DFT results

[r2SCAN+rVV10] C2H6Zn (P21/c), at a pressure of 3 GPa (remark: doubtful): mean electron effective mass = 1.63 electron masses
[GFN1-xTB (tight binding)] ordered ZrS1.5Se0.5 (C2/m) (remark: doubtful): mean electron effective mass = 3.22 electron masses
[DFT-PBEsol] KGaGeO4 (C2): mean electron effective mass = 0.47 electron masses
[DFT-r2SCAN] AgCNSe (Pnnm), -2.4% biaxial strain in the (010) plane: mean electron effective mass = 0.63 electron masses
[HLE16] C28H24N2O4S4 (P-1), at a pressure of 1.5 GPa: mean electron effective mass = 2.11 electron masses
[LMBJ] Al6Si5 (R-3c), at the lattice parameters of Al6Ge5: mean electron effective mass = 0.28 electron masses
[DFT-r2SCAN] MgIn2HfO6 (R-3), -1.5% uniaxial strain along [1-100], other dimensions held: mean electron effective mass = 0.35 electron masses
[DFT-r2SCAN] Li6PO5I (F-43m): mean electron effective mass = 0.53 electron masses
[DFT-PBEsol] Rb2LaInO4 (P2/m), on the lattice of Rb2LaYO4: mean electron effective mass = 0.31 electron masses
[DFT-PBEsol] Cd6S2Se3Te (Pm), uniaxial strain ε = -0.8% along [001]: mean electron effective mass = 0.06 electron masses
[DFT-r2SCAN] Ag2Mo2O7 (P-1), +2% biaxial strain in the (100) plane (remark: doubtful: the cell isn't fully relaxed): mean electron effective mass = 1.98 electron masses
[rev-vdW-DF2] PN2F5 (P1) (remark: doubtful): mean electron effective mass = 3.14 electron masses
[DFT-PBEsol] Sc3GaAl3N7 (R3m), uniaxial strain ε = +2% along [1-100] (remark: doubtful): mean electron effective mass = 0.43 electron masses
[HSE06+D3] CO (Pnma): mean electron effective mass = 1.43 electron masses
[DFT-HSE06] Pb3CdSSe3 (Imm2) (remark: doubtful): mean electron effective mass = 0.19 electron masses
[DFT-HSE06] B8 MgTe, +4.5% biaxial strain parallel to (0001), zero out-of-plane strain: mean electron effective mass = 0.27 electron masses